{"formula": "MgNb₂O₄", "sg": "Pbcm, no. 57", "case": "(011) surface, terminated by a half layer of Nb over 2 O, from the bulk band edges", "xc": "hybrid DFT (HSE06)", "electron affinity χ [eV]": 1.64}
{"formula": "K₃ZnH₅", "sg": "I4/mcm, no. 140", "case": "(110) surface, terminated by a half layer of K₂H₂ over K", "xc": "DFT (r2SCAN)", "surface energy [J m⁻²]": 0.41}
{"formula": "infinite-layer SrCuO₂", "case": "migration of the O vacancy, path: the easiest", "xc": "r2SCAN on a learned potential's paths", "migration barrier E_m [eV]": 0.97}
{"formula": "Ag2BiSbSe4", "sg": "Imma", "case": "Sr on Ag's site, site 4a at 0 0 0, in the growth that favours it most", "xc": "r2SCAN with HSE06 band edges", "remark": "further charges may be stable", "formation energy (E_F = E_g/2) [eV]": 0.54}
{"formula": "SrGaTaO5", "sg": "C2/c", "case": "La on Sr's site, in the growth that favours it most", "xc": "r2SCAN with HSE06 band edges", "remark": "further charges may be stable", "charge-state +1 formation energy (E_F at the VB maximum) [eV]": -3.57, "charge-state 0 formation energy (E_F at the VB maximum) [eV]": 1.23}
{"formula": "2H-copper(I) aluminate", "case": "C-for-O substitution, in the growth limit that most favours this defect", "xc": "r2SCAN with HSE06 band edges", "charge-state +1 formation energy (E_F at the VB maximum) [eV]": 7.16, "charge-state 0 formation energy (E_F at the VB maximum) [eV]": 7.11, "charge-state -1 formation energy (E_F at the VB maximum) [eV]": 8.99, "charge-state -2 formation energy (E_F at the VB maximum) [eV]": 11.63}
{"formula": "β-magnesium molybdate", "case": "vacant O site, Wyckoff site 8j, x = 0.14, y = 0.36, z = 0.61, optimal growth conditions for forming the defect", "xc": "r2SCAN with HSE06 band edges", "formation energy (E_F = E_g/2) [eV]": 1.19}
{"formula": "Ag₂AlBSe₄", "sg": "I4̄, no. 82", "case": "Mg-for-Al substitution, in the growth limit that most favours this defect", "xc": "r2SCAN with HSE06 band edges", "charge-state 0 formation energy (E_F at the VB maximum) [eV]": 0.89, "charge-state -1 formation energy (E_F at the VB maximum) [eV]": 1.10}
{"formula": "CrMnAs", "sg": "P4/nmm", "case": "(001) surface, ending in Mn over As", "xc": "DFT (r2SCAN)", "work function φ [eV]": 3.43}
{"formula": "monoclinic HfO2", "sg": "P21/c", "case": "Sc on Hf's site next to interstitial F", "xc": "hybrid DFT (HSE06)", "remark": "the host may rearrange around Sc_Hf–F_i(-1); Sc_Hf–F_i can rearrange into a lower defect; the host may rearrange around F_i(0); F_i can rearrange into a lower defect", "binding energy of the complex (Sc(Hf)′ + Fᵢ× ⇌ (Sc(Hf)-Fᵢ)′, energy released on pairing) [eV]": 0.22}
{"formula": "ordered GeSe₀.₂₅S₀.₇₅", "sg": "P1̄, no. 2", "xc": "r2SCAN+rVV10", "heat of formation [eV/atom]": -0.26}
{"formula": "BeZnSi2P4", "sg": "I-4", "case": "As on Si's site, site 2d at 0 0.5 0.75, in the growth that favours it most", "xc": "r2SCAN with HSE06 band edges", "charge-state +1 formation energy (E_F at the VB maximum) [eV]": -0.05, "charge-state 0 formation energy (E_F at the VB maximum) [eV]": 1.52, "charge-state -1 formation energy (E_F at the VB maximum) [eV]": 3.50}
{"formula": "Ba₃Nb₁₆O₂₃", "sg": "Cmmm, no. 65", "case": "(010) surface, terminated by BaO₅ over 2 Nb", "xc": "DFT (r2SCAN)", "work function φ [eV]": 2.45}
{"formula": "ordered Sc₀.₁₂₅Ga₀.₈₇₅N", "sg": "Cm, no. 8", "case": "Mg-for-Sc substitution", "xc": "hybrid DFT (HSE06)", "remark": "further charges may be stable", "emission bandwidth at 300 K for electron capture by a center of charge 0 [eV]": 0.46}
{"formula": "V₄W₄Mo₃", "sg": "C2/m, no. 12", "case": "(801̄) surface, terminated by V₄W₄Mo₃ over V₄W₄Mo₃", "xc": "DFT (r2SCAN)", "outward displacement of the outermost W atoms relative to the slab centre [angstrom]": -0.06, "outward displacement of the outermost Mo atoms relative to the slab centre [angstrom]": -0.03, "outward displacement of the outermost V atoms relative to the slab centre [angstrom]": -0.11}
{"formula": "GdTi₀.₅Mn₀.₅O₃", "sg": "Pnma, no. 62", "case": "random solid solution", "xc": "r2SCAN+U", "heat of formation [eV/atom]": -3.33}
{"formula": "La₂MgPtO₆", "sg": "P2₁/c, no. 14", "xc": "DFT (r2SCAN)", "heat of formation [eV/atom]": -2.75}
{"formula": "CuScSb₂S₅", "sg": "Cmc2₁, no. 36", "case": "Sn-for-Sb substitution, under growth conditions most conducive to the defect, on the 4a site at (0, 0.35, 0.78)", "xc": "r2SCAN+rVV10 with HSE06 band edges", "formation energy (E_F = E_g/2) [eV]": 0.28}
{"formula": "MgB₇ (magnesium heptaboride)", "sg": "Imma, no. 74", "case": "(110) surface, terminated by a half layer of B over B, from the bulk band edges", "xc": "DFT (r2SCAN)", "ionisation energy [eV]": 5.12}
{"formula": "Ba₂V₀.₂₅Fe₀.₇₅O₄", "sg": "P2₁/c, no. 14", "case": "random solid solution", "xc": "r2SCAN+U", "mixing energy [meV atom⁻¹]": -65.2, "Ω (regular solution model) [eV per shared site]": -2.433, "net spin magnetic moment per atom [μB per atom]": 0.46, "mass density [g cm⁻³]": 5.42, "excess volume over the linear Vegard interpolation between end members [%]": 0.9}
{"formula": "Pb₈O₅(PO₄)₂", "sg": "C2/m, no. 12", "xc": "r2SCAN+rVV10", "layer exfoliation energy [meV/Å²]": 49.5, "E_exf per atom [meV atom⁻¹]": 58, "exfoliation energy without layer relaxation [meV/Å²]": 73.0}
{"formula": "AgHg₂BS₄", "sg": "Pmn2₁, no. 31", "xc": "r2SCAN with HSE06 band edges", "p-type pinning energy E_pin(p) − E_VBM [eV]": 0.56, "n-type Fermi-level limit below the conduction band edge [eV]": 0.49}
{"formula": "Y2AlCrO6", "sg": "P21/c", "case": "(10-1) surface, ending in 2 O over O, from the bulk band edges", "xc": "hybrid DFT (HSE06)", "electron affinity χ [eV]": 1.24}
{"formula": "zirconium nickel stannide half-Heusler", "case": "Ga-for-Sn substitution", "xc": "r2SCAN with HSE06 band edges", "(0/−) CTL above the VBM [eV]": 0.03, "(0/−) CTL below the CBM [eV]": 0.55}
{"formula": "MnPd₀.₇₅Ni₀.₂₅", "sg": "P4/mmm, no. 123", "case": "random solid solution", "xc": "DFT (r2SCAN)", "mean Mn–Pd NN distance [angstrom]": 2.69, "mean Mn–Ni NN distance [angstrom]": 2.64, "⟨d_NN(Pd–Pd)⟩ [angstrom]": 2.81, "mean Pd–Ni NN distance [angstrom]": 2.77, "⟨d_NN(Ni–Ni)⟩ [angstrom]": 2.72}
{"formula": "AlNbO₄ (aluminum orthoniobate)", "sg": "P2/c, no. 13", "case": "(010) surface, terminated by 2 O over Al, from the bulk band edges", "xc": "hybrid DFT (HSE06)", "ionisation energy [eV]": 8.28}
{"formula": "SrZn", "sg": "P6₃/mmc, no. 194", "xc": "r2SCAN+rVV10", "layer exfoliation energy [meV/Å²]": 34.5, "E_exf per atom [meV atom⁻¹]": 149, "density of states D(E_F) of the free-standing layer [per eV per atom]": 0.55, "single-layer work function Φ [eV]": 2.68, "monolayer thickness between outermost atomic centers [angstrom]": 3.95}
{"formula": "Fe2(OH)3Cl", "sg": "C2/m", "case": "(11-1) surface, ending in Cl over OH, from the bulk band edges", "xc": "hybrid DFT (HSE06)", "electron affinity χ [eV]": 2.14}
{"formula": "Nd₂Te₃ (dineodymium tritelluride)", "sg": "Pnma, no. 62", "case": "(101) surface, terminated by Te over Te and Te", "xc": "r2SCAN+rVV10", "outward displacement of the outermost Te atoms relative to the slab centre [angstrom]": -0.03}
{"formula": "Rb₂ThF₆", "sg": "P6̄2m, no. 189", "case": "Y-for-Th substitution", "xc": "r2SCAN with HSE06 band edges", "remark": "further charges may be stable", "number of unpaired electrons in the 0 charge state": 1, "number of unpaired electrons in the -1 charge state": 0.00}
{"formula": "BaFe₂P₂", "sg": "I4/mmm, no. 139", "case": "(001) surface, terminated by a half layer of Ba over P", "xc": "DFT (r2SCAN)", "surface energy [J m⁻²]": 0.76}
{"formula": "LaYCu₂Si₂", "sg": "P3̄m1, no. 164", "case": "(0001) surface, terminated by La over CuSi", "xc": "DFT (r2SCAN)", "work function φ [eV]": 3.28}